Simulation summary

cubic NaCu₆InO₈ (Pm-3) was studied in r2SCAN, where its conduction-band effective mass equals 1.70 mₑ.